Relaxed structures from a DFT study of Be on Ga's site next to Ca on Ga's site in Ga2O3 (C2/m)

They can include metastable forms and reference structures, such as a clean host or a free molecule. Learned potentials proposed many of the starting structures, and made any amorphous part.

A periodic cell (BeCaGa66O102), relaxed in HSE06:
170
Lattice="-3.3664 -4.563 -11.2802 -1.3865 -12.168 5.6401 -10.8923 6.084 -5.6401" pbc="T T T"
Ga -13.553 1.516 -15.265
O -13.051 -4.584 -13.461
O -13.124 -1.515 -13.487
O -13.087 1.538 -13.492
Ga -10.223 -3.019 -12.9
Ga -10.193 0.033 -12.937
O -9.244 -4.565 -12.633
O -9.21 -1.494 -12.648
Ga -13.449 -6.088 -12.283
Ga -13.404 -3.056 -12.292
Ga -13.423 0.005 -12.327
O -11.554 -6.259 -11.62
O -5.413 -4.567 -11.649
O -11.563 -2.933 -11.637
O -11.538 0.044 -11.646
O -13.738 -4.602 -10.959
O -7.423 -6.126 -10.941
O -7.436 -3.017 -10.938
O -13.612 -1.481 -10.92
O -13.587 -7.601 -10.847
Ga -11.649 -7.762 -10.344
Ga -5.553 -6.09 -10.252
Ga -5.573 -3.046 -10.243
Ga -11.702 -1.502 -10.208
Ga -11.698 1.543 -10.246
O -9.76 -7.634 -9.943
O -3.648 -6.088 -9.923
Ca -11.722 -4.654 -9.933
O -9.765 -1.526 -9.882
O -9.777 1.534 -9.927
O -9.58 -4.577 -9.849
Ga -8.792 -9.154 -9.639
Ga -8.728 -6.13 -9.613
Ga -8.726 -3.024 -9.589
Ga -8.811 0.007 -9.601
O -12.069 -9.221 -9.167
O -12.042 -12.196 -9.077
O -5.895 -7.609 -9.076
O -5.931 -4.572 -9.087
O -5.947 -1.528 -9.073
O -12.021 0.058 -9.076
O -12.017 3.07 -9.097
O -12.16 -2.788 -8.911
O -11.791 -6.618 -8.51
O -8.379 -12.142 -7.836
O -8.422 -9.084 -7.838
O -8.335 -6.12 -7.82
O -8.362 -3.044 -7.789
O -8.335 0.005 -7.83
O -11.037 -7.311 -7.452
Ga -11.745 -9.103 -7.394
Ga -5.458 -13.694 -7.295
Ga -5.44 -10.648 -7.287
Ga -5.357 -7.601 -7.322
Ga -5.487 -4.561 -7.306
Ga -5.465 -1.51 -7.3
Ga -11.581 -0.003 -7.301
Ga -11.581 3.033 -7.318
Ga -11.585 -3.006 -7.218
O -4.475 -12.181 -7.011
O -10.646 -10.553 -7.034
O -4.431 -9.138 -7.02
O -4.447 -6.049 -7.022
Be -11.685 -5.89 -6.961
O -10.728 -4.635 -7.024
O -4.492 -3.042 -7.018
O -10.589 1.521 -7.01
O -10.599 4.558 -7.04
O -10.577 -1.495 -6.928
Ga -8.691 -13.686 -6.696
Ga -8.721 -10.626 -6.681
Ga -8.48 -7.59 -6.67
Ga -8.782 -4.58 -6.695
Ga -2.591 -3.04 -6.675
Ga -8.681 -1.513 -6.655
Ga -8.684 1.521 -6.681
O -6.807 -13.675 -6.006
O -6.808 -10.615 -6.007
O -12.958 -9.099 -6.018
O -6.7 -7.603 -6
O -12.911 -6.02 -5.986
O -6.819 -4.58 -6.001
O -6.798 -1.525 -5.987
O -6.798 1.523 -5.998
O -8.864 -12.128 -5.278
O -8.854 -9.063 -5.314
O -8.861 -6.121 -5.318
O -2.709 -4.536 -5.282
O -8.872 -3.069 -5.257
O -2.715 -1.505 -5.28
O -8.845 3.037 -5.282
O -8.837 0.002 -5.248
Ga -6.992 -12.171 -4.596
Ga -6.944 -9.125 -4.581
Ga -13.101 -7.571 -4.621
Ga -6.924 -6.065 -4.597
Ga -6.968 -3.049 -4.603
Ga -6.966 -0.011 -4.556
Ga -6.955 3.01 -4.584
O -11.157 -7.602 -4.428
O -5.055 -15.224 -4.269
O -5.095 -12.191 -4.255
O -5.057 -9.098 -4.251
O -5.028 -6.075 -4.258
O -11.181 -4.56 -4.257
O -5.047 -3.046 -4.274
O -5.053 -0.005 -4.272
O -11.17 1.508 -4.26
O -11.191 -1.519 -4.226
Ga -4.083 -13.7 -3.968
Ga -4.134 -10.65 -4.004
Ga -10.196 -9.112 -3.998
Ga -4.027 -7.596 -3.968
Ga -10.2 -6.086 -4.007
Ga -4.042 -4.556 -3.98
Ga -4.063 -1.522 -3.985
Ga -10.188 3.035 -3.981
Ga -10.201 -3.039 -3.949
Ga -10.181 -0.009 -3.947
O -7.311 -10.636 -3.435
O -7.3 -7.591 -3.45
O -7.311 -4.571 -3.446
O -7.299 -1.543 -3.417
O -7.286 1.515 -3.413
O -3.626 -13.697 -2.197
O -3.566 -10.66 -2.246
O -9.743 -9.123 -2.226
O -3.635 -7.596 -2.183
O -9.757 -6.109 -2.235
O -3.583 -4.563 -2.205
O -9.77 -3.06 -2.172
O -3.597 -1.515 -2.214
O -3.61 1.518 -2.214
Ga -6.844 -10.651 -1.654
Ga -6.82 -7.61 -1.676
Ga -6.812 -4.571 -1.689
Ga -6.853 -1.54 -1.631
O -5.848 -12.166 -1.381
O -5.843 -9.136 -1.384
O -5.842 -6.088 -1.372
O -12 -4.57 -1.352
O -5.832 -3.055 -1.385
Ga -3.907 -12.16 -1.057
Ga -3.924 -9.131 -1.055
Ga -10.08 -7.62 -1.058
Ga -10.092 -4.597 -1.069
Ga -3.916 -3.043 -1.057
Ga -3.953 -0.001 -1.051
Ga -3.925 -6.084 -1.035
O -8.177 -7.625 -0.383
O -2.033 -6.088 -0.359
O -8.182 -4.634 -0.418
O -2.021 -3.058 -0.374
O -2.061 -9.11 -0.315
O -4.111 -10.646 0.344
O -10.247 -6.11 0.333
O -4.096 -7.601 0.376
O -4.077 -4.577 0.364
Ga -2.213 -10.643 1.047
Ga -8.333 -6.168 1.002
Ga -2.185 -4.573 1.04
Ga -2.214 -7.606 1.069
O -6.428 -9.133 1.364
O -6.422 -6.102 1.361
Ga -5.446 -10.655 1.649
Ga -5.436 -7.62 1.66
O -2.536 -12.166 2.208
O -2.568 -9.135 2.221
O -2.554 -6.077 2.219
Ga -2.091 -12.176 3.98

A periodic cell (BeCaGa66O102, charge -1, net moment 1 μB), relaxed in HSE06:
170
Lattice="-3.3664 -4.563 -11.2802 -1.3865 -12.168 5.6401 -10.8923 6.084 -5.6401" pbc="T T T"
Ga -13.58 -1.515 -15.262
Ga -13.571 1.509 -15.265
O -13.095 -4.573 -13.502
O -13.086 -1.537 -13.493
O -13.102 1.52 -13.489
Ga -10.203 -3.038 -12.965
Ga -10.206 -0.007 -12.948
O -9.223 -4.553 -12.653
O -9.209 -1.522 -12.679
Ga -13.435 -6.085 -12.327
Ga -13.416 -3.066 -12.324
Ga -13.419 -0.012 -12.333
O -11.549 -6.083 -11.662
O -11.527 -3.063 -11.658
O -11.553 -0.001 -11.657
O -5.422 -4.57 -11.611
O -13.603 -7.625 -10.933
O -7.546 -6.082 -10.893
O -13.58 -4.568 -10.934
O -7.456 -3.044 -10.94
O -13.593 -1.528 -10.926
Ga -11.677 -7.59 -10.253
Ga -11.712 -1.523 -10.253
Ga -11.701 -10.63 -10.241
Ga -5.651 -6.085 -10.208
Ga -11.629 -4.596 -10.224
Ga -5.582 -3.052 -10.212
Ga -11.718 1.521 -10.23
O -9.815 -1.538 -9.98
O -9.768 -7.463 -9.948
Be -8.856 -6.113 -9.869
O -3.687 -6.084 -9.898
O -9.711 -4.703 -9.86
O -9.807 1.499 -9.911
Ga -8.834 -3.087 -9.676
Ga -8.83 -9.007 -9.602
Ga -8.818 -0.036 -9.62
O -12.038 -12.155 -9.085
O -12.028 -9.11 -9.084
O -5.898 -7.614 -9.057
O -12.139 -6.108 -9.117
O -12.058 -3.043 -9.126
O -5.854 -1.51 -9.09
O -12.06 -0.001 -9.082
O -12.057 3.042 -9.069
O -5.931 -4.571 -9.021
O -8.405 -6.463 -8.231
O -8.243 -2.79 -7.997
O -8.353 -12.183 -7.847
O -8.391 -9.185 -7.825
O -8.376 0.055 -7.848
Ga -5.445 -13.694 -7.299
Ga -5.444 -10.656 -7.299
Ga -11.59 -9.131 -7.305
Ga -5.412 -7.626 -7.296
Ga -11.699 -6.109 -7.343
Ga -5.372 -4.563 -7.261
Ga -11.688 -3.013 -7.33
Ga -5.458 -1.518 -7.306
Ga -11.605 0.011 -7.303
Ga -11.622 3.053 -7.286
O -10.839 -4.566 -7.066
O -4.459 -12.174 -7.013
O -10.615 -10.656 -7
O -4.44 -9.148 -7.01
O -10.618 -7.59 -7.034
O -4.422 -6.11 -7.012
O -4.433 -3.017 -7.017
O -10.639 -1.521 -7.03
O -10.627 1.538 -7.007
O -10.619 4.566 -7.003
Ca -8.7 -4.594 -6.87
Ga -8.679 -13.71 -6.69
Ga -8.696 -10.694 -6.675
Ga -2.535 -3.038 -6.681
Ga -8.695 -1.493 -6.71
Ga -8.705 1.543 -6.679
Ga -8.712 -7.717 -6.627
O -6.789 -13.688 -6.009
O -6.786 -10.658 -6
O -12.934 -9.132 -6.005
O -6.786 -7.627 -6.041
O -12.975 -6.114 -5.978
O -6.776 -1.484 -6.005
O -6.796 1.543 -6.01
O -6.642 -4.593 -5.927
O -8.847 -12.186 -5.272
O -8.851 -9.181 -5.253
O -8.827 -6.266 -5.257
O -2.713 -4.561 -5.273
O -2.722 -1.527 -5.261
O -8.855 0.037 -5.286
O -8.859 3.06 -5.275
O -8.826 -2.904 -5.245
Ga -6.931 -12.174 -4.603
Ga -6.93 -9.146 -4.586
Ga -13.112 -7.602 -4.58
Ga -6.941 -6.089 -4.609
Ga -6.965 -3.043 -4.608
Ga -6.954 0.001 -4.607
Ga -6.953 3.053 -4.605
O -5.044 -15.216 -4.264
O -5.012 -12.167 -4.271
O -5.013 -9.139 -4.271
O -11.197 -7.624 -4.27
O -11.152 -4.569 -4.287
O -11.199 -1.513 -4.269
O -5.037 0.021 -4.271
O -11.193 1.523 -4.27
O -5.022 -6.1 -4.242
O -5.044 -3.034 -4.25
Ga -4.039 -13.698 -3.98
Ga -4.007 -10.656 -3.979
Ga -10.214 -9.147 -3.969
Ga -4.032 -7.614 -3.97
Ga -10.182 -6.111 -3.997
Ga -4.059 -4.558 -3.968
Ga -10.179 -3.024 -3.998
Ga -4.068 -1.51 -3.963
Ga -10.199 0.001 -3.993
O -7.291 1.532 -3.455
O -7.275 -10.658 -3.436
O -7.249 -7.627 -3.443
O -7.333 -4.576 -3.444
O -7.265 -1.505 -3.436
O -3.583 -13.686 -2.2
O -3.585 -10.644 -2.191
O -9.746 -9.11 -2.201
O -3.586 -7.608 -2.191
O -9.747 -6.085 -2.209
O -3.607 -4.549 -2.187
O -9.747 -3.041 -2.212
O -3.601 -1.517 -2.191
O -3.591 1.506 -2.201
Ga -6.838 -10.648 -1.659
Ga -6.833 -7.607 -1.663
Ga -6.85 -4.569 -1.679
Ga -6.83 -1.518 -1.663
O -5.847 -12.165 -1.372
O -5.849 -9.129 -1.366
O -5.855 -6.083 -1.374
O -11.996 -4.571 -1.366
O -5.865 -3.052 -1.388
Ga -10.079 -4.557 -1.054
Ga -3.952 -12.169 -1.03
Ga -3.95 -9.123 -1.025
Ga -10.085 -7.593 -1.043
Ga -3.945 -6.07 -1.037
Ga -3.967 -3.021 -1.005
Ga -3.957 -0.019 -1.009
O -8.179 -7.596 -0.37
O -2.056 -6.067 -0.36
O -8.182 -4.561 -0.371
O -2.084 -9.094 -0.34
O -2.065 -3.029 -0.346
O -4.1 -10.64 0.373
O -4.115 -7.579 0.372
O -10.237 -6.086 0.365
O -4.111 -4.544 0.384
Ga -2.19 -10.648 1.047
Ga -2.218 -4.561 1.047
Ga -2.218 -7.6 1.052
O -6.424 -9.097 1.369
O -6.426 -6.016 1.375
Ga -5.441 -10.625 1.671
Ga -5.46 -7.552 1.663
O -2.538 -12.161 2.218
O -2.536 -9.132 2.208
O -2.548 -6.082 2.212
Ga -2.107 -12.168 4

A periodic cell (BeCaGa66O102, charge -2), relaxed in HSE06:
170
Lattice="-3.3664 -4.563 -11.2802 -1.3865 -12.168 5.6401 -10.8923 6.084 -5.6401" pbc="T T T"
Ga -13.57 1.517 -15.263
O -13.093 -4.571 -13.483
O -13.105 -1.527 -13.494
O -13.126 1.512 -13.489
Ga -10.206 -3.021 -12.938
Ga -10.21 0.039 -12.94
O -9.215 -1.493 -12.669
O -9.212 -4.539 -12.621
Ga -13.425 -6.081 -12.301
Ga -13.424 -3.052 -12.321
Ga -13.458 -0.008 -12.333
O -5.404 -4.561 -11.651
O -11.55 -3.024 -11.657
O -11.567 0.012 -11.659
O -11.541 -6.074 -11.608
O -13.604 -7.61 -10.91
O -7.459 -6.085 -10.935
O -13.589 -4.576 -10.909
O -7.452 -3.032 -10.94
O -13.615 -1.517 -10.929
Ga -11.721 -1.526 -10.263
Ga -11.718 -10.637 -10.23
Ga -5.579 -6.089 -10.229
Ga -5.571 -3.039 -10.231
Ga -11.724 1.527 -10.243
Ga -11.739 -7.584 -10.145
Ga -11.715 -4.629 -10.104
O -9.816 -7.636 -9.964
O -9.817 -1.5 -9.966
O -3.66 -6.087 -9.922
O -9.81 1.516 -9.91
O -9.768 -4.565 -9.841
Ga -8.814 -9.129 -9.612
Ga -8.808 -6.135 -9.627
Ga -8.803 -3.001 -9.647
Ga -8.82 -0.001 -9.613
O -12.047 -12.166 -9.078
O -12.065 -9.141 -9.061
O -5.851 -7.632 -9.097
O -5.896 -4.563 -9.07
O -12.093 -3.024 -9.114
O -5.851 -1.501 -9.093
O -12.057 -0.004 -9.086
O -12.06 3.051 -9.098
O -12.057 -6.128 -8.975
O -8.169 -6.33 -7.96
O -8.22 -2.81 -7.958
O -8.36 -12.165 -7.839
O -8.388 -9.163 -7.835
O -8.373 0.047 -7.841
Be -11.618 -6.091 -7.352
Ga -5.444 -10.656 -7.299
Ga -11.577 -9.019 -7.29
Ga -5.478 -7.622 -7.302
Ga -5.454 -4.569 -7.275
Ga -11.668 -3.124 -7.326
Ga -5.44 -1.508 -7.303
Ga -11.587 -0.041 -7.31
Ga -11.602 3.031 -7.328
O -10.925 -4.72 -7.106
O -4.454 -12.177 -7.014
O -10.627 -10.6 -7.006
O -4.453 -9.137 -7.019
O -10.676 -7.458 -7.046
O -4.47 -6.106 -7.028
O -4.464 -3.039 -7.024
O -10.631 -1.585 -7.032
O -10.621 1.506 -7.02
O -10.614 4.551 -7.009
Ca -8.8 -4.582 -6.758
Ga -8.685 -13.687 -6.691
Ga -8.712 -10.651 -6.67
Ga -8.764 -7.61 -6.701
Ga -2.558 -3.045 -6.688
Ga -8.685 -1.496 -6.689
Ga -8.699 1.537 -6.675
O -6.79 -13.684 -6.021
O -6.793 -10.662 -6.007
O -12.947 -9.137 -6.014
O -6.777 -7.658 -5.984
O -12.917 -6.12 -6.049
O -6.761 -1.469 -5.992
O -6.785 1.538 -6.006
O -6.66 -4.563 -5.888
O -8.854 -12.173 -5.268
O -8.863 -9.163 -5.272
O -2.728 -4.569 -5.281
O -2.718 -1.534 -5.289
O -8.846 0.036 -5.277
O -8.855 3.046 -5.274
O -8.816 -6.265 -5.191
O -8.819 -2.864 -5.196
Ga -13.083 -7.582 -4.664
Ga -6.945 -12.156 -4.607
Ga -6.952 -9.114 -4.604
Ga -6.957 -6.089 -4.593
Ga -6.953 -3.04 -4.584
Ga -6.938 0.001 -4.596
Ga -6.951 3.045 -4.597
O -5.043 -15.216 -4.29
O -5.029 -12.162 -4.286
O -5.028 -9.133 -4.27
O -11.128 -4.553 -4.286
O -11.194 -1.508 -4.255
O -5.023 0.018 -4.263
O -11.173 1.51 -4.281
O -11.197 -7.629 -4.249
O -5.035 -6.097 -4.234
O -5.034 -3.025 -4.237
Ga -4.065 -13.692 -3.988
Ga -4.043 -10.647 -3.98
Ga -10.2 -9.137 -3.978
Ga -4.049 -7.613 -3.971
Ga -10.195 -6.113 -3.991
Ga -4.071 -4.561 -3.981
Ga -10.175 -3.012 -3.962
Ga -4.042 -1.509 -3.986
Ga -10.183 -0.004 -3.979
Ga -10.207 3.038 -3.982
O -7.278 -10.642 -3.437
O -7.254 -7.623 -3.411
O -7.319 -4.561 -3.408
O -7.25 -1.494 -3.408
O -7.283 1.527 -3.438
O -3.621 -13.712 -2.221
O -3.602 -10.626 -2.21
O -9.747 -9.12 -2.2
O -3.603 -7.605 -2.192
O -9.761 -6.09 -2.2
O -3.601 -4.561 -2.203
O -9.732 -3.033 -2.183
O -3.589 -1.508 -2.208
O -3.591 1.528 -2.211
Ga -6.82 -10.651 -1.659
Ga -6.83 -7.6 -1.643
Ga -6.849 -4.553 -1.642
Ga -6.833 -1.503 -1.628
O -5.817 -12.161 -1.379
O -5.851 -6.073 -1.35
O -11.983 -4.571 -1.371
O -5.846 -3.034 -1.37
O -5.849 -9.123 -1.348
Ga -3.862 -12.173 -1.073
Ga -3.932 -3.035 -1.052
Ga -3.927 0.006 -1.051
Ga -3.946 -9.127 -1.029
Ga -10.084 -7.601 -1.045
Ga -3.937 -6.079 -1.04
Ga -10.067 -4.564 -1.044
O -8.186 -7.607 -0.36
O -2.044 -6.086 -0.368
O -8.198 -4.582 -0.357
O -2.045 -3.048 -0.38
O -2.076 -9.096 -0.348
O -4.085 -10.64 0.354
O -4.108 -7.59 0.377
O -10.244 -6.094 0.369
O -4.096 -4.564 0.373
Ga -2.149 -10.685 0.963
Ga -2.195 -4.579 1.031
Ga -2.21 -7.621 1.051
O -6.423 -9.124 1.375
O -6.439 -6.087 1.371
Ga -5.413 -10.638 1.649
Ga -5.45 -7.598 1.668
O -2.522 -12.162 2.185
O -2.521 -9.155 2.189
O -2.544 -6.092 2.206
Ga -2.083 -12.173 3.96
Ga -2.077 -9.136 3.962

A periodic cell (BeCaGa66O102), relaxed in DD-r2SCAN (26.5% exact exchange):
170
Lattice="-3.3153 -4.5262 -11.2031 -1.3831 -12.0698 5.6015 -10.7797 6.0349 -5.6015" pbc="T T T"
Ga -13.396 1.505 -15.157
O -12.901 -4.544 -13.366
O -12.971 -1.501 -13.391
O -12.936 1.527 -13.396
Ga -10.113 -2.997 -12.807
Ga -10.083 0.03 -12.846
O -9.133 -4.528 -12.551
O -9.103 -1.483 -12.562
Ga -13.3 -6.035 -12.194
Ga -13.26 -3.03 -12.202
Ga -13.279 0.007 -12.239
O -5.342 -4.529 -11.564
O -11.411 0.044 -11.559
O -11.425 -6.206 -11.529
O -11.435 -2.91 -11.547
O -7.34 -6.074 -10.869
O -13.6 -4.56 -10.885
O -7.353 -2.99 -10.866
O -13.443 -7.538 -10.768
Ga -11.521 -7.699 -10.265
Ga -11.575 -10.643 -10.204
Ga -5.489 -6.039 -10.18
Ga -5.508 -3.02 -10.172
Ga -11.576 1.534 -10.173
Ga -11.578 -1.486 -10.138
O -9.652 -7.573 -9.872
O -9.674 1.525 -9.852
O -3.602 -6.037 -9.848
Ca -11.609 -4.621 -9.837
O -9.475 -4.536 -9.783
O -9.662 -1.509 -9.809
Ga -8.688 -9.082 -9.57
Ga -8.628 -6.078 -9.547
Ga -8.627 -2.994 -9.523
Ga -8.71 0.012 -9.532
O -11.945 -9.146 -9.097
O -11.923 -12.097 -9.011
O -5.837 -7.545 -9.011
O -5.873 -4.533 -9.023
O -5.886 -1.514 -9.009
O -11.905 0.062 -9.012
O -11.901 3.049 -9.031
O -12.045 -2.75 -8.842
O -11.646 -6.572 -8.439
O -8.281 -12.044 -7.781
O -8.325 -9.011 -7.783
O -8.239 -6.066 -7.767
O -8.237 0.008 -7.774
O -8.263 -3.014 -7.737
O -10.896 -7.265 -7.382
Ga -11.625 -9.033 -7.336
Ga -5.308 -7.537 -7.267
Ga -5.431 -4.521 -7.255
Ga -11.468 3.011 -7.265
Ga -5.402 -13.582 -7.242
Ga -5.383 -10.56 -7.234
Ga -11.468 -2.976 -7.163
Ga -5.408 -1.495 -7.248
Ga -11.469 0 -7.25
O -4.42 -12.081 -6.962
O -10.533 -10.472 -6.983
O -4.38 -9.06 -6.972
O -4.396 -5.998 -6.975
O -10.61 -4.59 -6.978
O -4.439 -3.015 -6.971
O -10.479 1.511 -6.961
O -10.488 4.523 -6.99
Be -11.556 -5.844 -6.905
O -10.465 -1.477 -6.879
Ga -8.598 -13.576 -6.648
Ga -8.629 -10.541 -6.634
Ga -8.408 -7.525 -6.625
Ga -8.683 -4.538 -6.649
Ga -2.556 -3.013 -6.627
Ga -8.587 -1.497 -6.607
Ga -8.593 1.51 -6.63
O -6.733 -13.562 -5.959
O -6.736 -10.527 -5.96
O -12.824 -9.024 -5.969
O -6.637 -7.539 -5.955
O -6.747 -4.541 -5.956
O -12.778 -5.974 -5.94
O -6.723 -1.51 -5.939
O -6.724 1.511 -5.95
O -8.772 -8.987 -5.281
O -8.778 -6.07 -5.284
O -8.778 -12.029 -5.243
O -2.693 -7.5 -5.246
O -2.681 -4.497 -5.247
O -8.784 -3.04 -5.223
O -2.686 -1.491 -5.246
O -8.75 0.005 -5.212
O -8.758 3.014 -5.245
Ga -6.925 -12.071 -4.562
Ga -6.88 -9.047 -4.551
Ga -12.974 -7.509 -4.586
Ga -6.86 -6.016 -4.566
Ga -6.899 -3.022 -4.568
Ga -6.896 -0.009 -4.521
Ga -6.886 2.986 -4.549
O -11.05 -7.537 -4.382
O -5.006 -15.101 -4.234
O -5.047 -12.091 -4.221
O -5.011 -9.02 -4.217
O -4.982 -6.025 -4.224
O -11.073 -4.52 -4.223
O -4.998 -3.021 -4.24
O -11.083 -1.504 -4.191
O -5.001 -0.004 -4.239
O -11.063 1.498 -4.225
Ga -4.094 -10.56 -3.973
Ga -10.091 -9.036 -3.965
Ga -10.094 -6.033 -3.973
Ga -4.016 -1.51 -3.955
Ga -4.039 -13.588 -3.938
Ga -3.981 -7.533 -3.937
Ga -3.997 -4.519 -3.95
Ga -10.095 -3.011 -3.917
Ga -10.076 -0.007 -3.916
Ga -10.083 3.012 -3.949
O -7.249 -10.547 -3.41
O -7.24 -7.528 -3.423
O -7.251 -4.534 -3.421
O -7.236 -1.529 -3.389
O -7.222 1.504 -3.384
O -3.58 -13.586 -2.182
O -3.519 -10.573 -2.231
O -9.642 -9.049 -2.206
O -3.596 -7.532 -2.165
O -9.655 -6.057 -2.214
O -3.541 -4.525 -2.189
O -9.668 -3.032 -2.153
O -3.553 -1.503 -2.198
O -3.564 1.506 -2.198
Ga -6.761 -7.548 -1.662
Ga -6.755 -4.532 -1.677
Ga -6.786 -10.563 -1.642
Ga -6.795 -1.525 -1.615
O -5.789 -12.065 -1.375
O -5.786 -9.062 -1.376
O -5.788 -6.037 -1.363
O -5.777 -3.029 -1.377
O -11.884 -4.531 -1.341
Ga -9.995 -4.557 -1.054
Ga -3.868 -12.061 -1.048
Ga -3.885 -9.056 -1.046
Ga -9.984 -7.557 -1.046
Ga -3.89 -6.033 -1.025
Ga -3.88 -3.017 -1.048
Ga -3.914 0 -1.04
O -8.099 -7.564 -0.374
O -2.015 -6.039 -0.35
O -8.104 -4.596 -0.407
O -2.002 -3.032 -0.364
O -2.04 -9.035 -0.306
O -4.076 -10.559 0.339
O -10.155 -6.059 0.333
O -4.064 -7.539 0.372
O -4.044 -4.538 0.359
Ga -2.198 -10.554 1.043
Ga -2.171 -4.534 1.036
Ga -2.2 -7.541 1.064
O -6.374 -9.06 1.359
O -6.368 -6.054 1.357
Ga -5.394 -10.57 1.64
Ga -5.386 -7.559 1.652
O -2.526 -12.065 2.196
O -2.558 -9.058 2.209
O -2.546 -6.025 2.208
Ga -2.085 -12.075 3.956

A periodic cell (BeCaGa66O102, charge -1, net moment 1 μB), relaxed in DD-r2SCAN (26.5% exact exchange):
170
Lattice="-3.3153 -4.5262 -11.2031 -1.3831 -12.0698 5.6015 -10.7797 6.0349 -5.6015" pbc="T T T"
Ga -13.414 1.497 -15.161
O -12.943 -4.534 -13.412
O -12.932 -1.524 -13.402
O -12.948 1.507 -13.398
Ga -10.089 -3.014 -12.876
Ga -10.091 -0.006 -12.86
O -9.113 -4.517 -12.565
O -9.098 -1.509 -12.594
Ga -13.286 -6.036 -12.246
Ga -13.266 -3.041 -12.24
Ga -13.269 -0.011 -12.248
O -11.421 -6.031 -11.584
O -11.396 -3.039 -11.574
O -11.421 -0.001 -11.574
O -5.35 -4.535 -11.528
O -13.459 -7.564 -10.865
O -13.437 -4.53 -10.863
O -7.37 -3.021 -10.867
O -13.449 -1.516 -10.856
O -7.46 -6.038 -10.823
Ga -11.579 -10.546 -10.173
Ga -11.553 -7.532 -10.19
Ga -11.511 -4.56 -10.155
Ga -11.586 -1.512 -10.184
Ga -11.59 1.507 -10.162
Ga -5.583 -6.035 -10.138
Ga -5.514 -3.026 -10.142
O -9.674 -7.416 -9.905
O -9.707 -1.529 -9.908
Be -8.766 -6.078 -9.814
O -3.641 -6.035 -9.827
O -9.61 -4.671 -9.78
O -9.698 1.483 -9.841
Ga -8.731 -3.068 -9.609
Ga -8.712 -0.04 -9.552
Ga -8.735 -8.934 -9.54
O -12.022 -6.062 -9.058
O -11.939 -3.019 -9.063
O -11.919 -12.058 -9.022
O -11.911 -9.038 -9.023
O -5.847 -7.55 -8.989
O -5.867 -4.533 -8.959
O -5.788 -1.496 -9.028
O -11.939 -0.002 -9.02
O -11.935 3.016 -9.008
O -8.277 -6.4 -8.16
O -8.138 -2.753 -7.946
O -8.252 -12.087 -7.794
O -8.292 -9.111 -7.776
O -8.274 0.059 -7.794
Ga -11.47 -9.055 -7.259
Ga -11.586 -6.062 -7.297
Ga -11.572 -2.986 -7.281
Ga -5.401 -1.505 -7.257
Ga -11.49 0.012 -7.253
Ga -5.386 -10.57 -7.25
Ga -5.351 -7.565 -7.244
Ga -5.312 -4.525 -7.214
Ga -11.509 3.028 -7.237
O -4.403 -12.076 -6.969
O -10.5 -10.569 -6.955
O -4.384 -9.075 -6.966
O -10.496 -7.524 -7.002
O -4.366 -6.06 -6.967
O -10.731 -4.531 -7.021
O -4.377 -2.991 -6.973
O -10.524 -1.508 -6.986
O -10.514 1.526 -6.961
O -10.507 4.528 -6.958
Ca -8.602 -4.547 -6.823
Ga -8.601 -1.475 -6.66
Ga -8.585 -13.599 -6.643
Ga -8.6 -10.609 -6.631
Ga -8.613 -7.66 -6.577
Ga -2.497 -3.013 -6.636
Ga -8.611 1.532 -6.633
O -6.713 -13.579 -5.964
O -6.71 -10.572 -5.956
O -12.797 -9.058 -5.962
O -6.708 -7.569 -5.993
O -6.699 -1.468 -5.958
O -6.72 1.532 -5.964
O -12.84 -6.067 -5.935
O -6.561 -4.554 -5.881
O -8.767 0.039 -5.253
O -8.757 -12.088 -5.24
O -8.76 -9.109 -5.22
O -8.736 -6.218 -5.226
O -2.681 -4.524 -5.242
O -8.736 -2.874 -5.211
O -2.69 -1.515 -5.23
O -8.771 3.035 -5.242
Ga -6.858 -12.075 -4.572
Ga -6.857 -9.072 -4.554
Ga -12.982 -7.542 -4.55
Ga -6.87 -6.039 -4.576
Ga -6.891 -3.016 -4.575
Ga -6.882 0.003 -4.575
Ga -6.883 3.028 -4.574
O -11.043 -4.533 -4.256
O -4.992 -15.093 -4.233
O -4.958 -12.068 -4.241
O -4.96 -9.066 -4.239
O -11.085 -7.565 -4.244
O -4.969 -6.051 -4.21
O -4.99 -3.008 -4.219
O -11.091 -1.5 -4.238
O -4.984 0.021 -4.237
O -11.088 1.512 -4.236
Ga -3.988 -13.587 -3.954
Ga -10.076 -6.062 -3.972
Ga -10.075 -3 -3.972
Ga -10.095 0.002 -3.966
Ga -10.107 3.023 -3.954
Ga -3.957 -10.57 -3.95
Ga -10.107 -9.076 -3.942
Ga -3.981 -7.553 -3.942
Ga -4.01 -4.521 -3.942
Ga -4.017 -1.497 -3.935
O -7.208 -10.572 -3.412
O -7.183 -7.566 -3.418
O -7.268 -4.539 -3.421
O -7.199 -1.491 -3.412
O -7.224 1.52 -3.43
O -3.538 -13.575 -2.186
O -3.539 -10.558 -2.175
O -9.644 -9.036 -2.187
O -3.541 -7.546 -2.176
O -9.647 -6.039 -2.198
O -3.558 -4.514 -2.174
O -9.646 -3.017 -2.2
O -3.553 -1.505 -2.176
O -3.546 1.493 -2.185
Ga -6.772 -7.546 -1.651
Ga -6.789 -4.532 -1.669
Ga -6.769 -1.506 -1.652
Ga -6.777 -10.562 -1.647
O -5.789 -12.066 -1.364
O -5.791 -9.055 -1.359
O -5.796 -6.034 -1.368
O -11.88 -4.536 -1.36
O -5.803 -3.028 -1.397
Ga -9.983 -4.522 -1.05
Ga -3.913 -12.071 -1.022
Ga -3.911 -9.049 -1.017
Ga -9.99 -7.532 -1.036
Ga -3.905 -6.021 -1.029
Ga -3.928 -2.999 -1
Ga -3.916 -0.019 -1.002
O -8.102 -7.536 -0.364
O -2.035 -6.019 -0.354
O -8.108 -4.53 -0.371
O -2.062 -9.02 -0.333
O -2.045 -3.005 -0.337
O -4.065 -10.555 0.367
O -4.081 -7.519 0.366
O -10.147 -6.039 0.358
O -4.078 -4.511 0.376
Ga -2.173 -10.562 1.038
Ga -2.203 -7.539 1.045
Ga -2.207 -4.523 1.042
O -6.369 -9.024 1.363
O -6.374 -5.971 1.367
Ga -5.388 -10.538 1.661
Ga -5.408 -7.491 1.652
O -2.526 -12.064 2.202
O -2.525 -9.059 2.193
O -2.538 -6.033 2.197
Ga -2.102 -12.07 3.971
Ga -2.072 -9.058 3.952
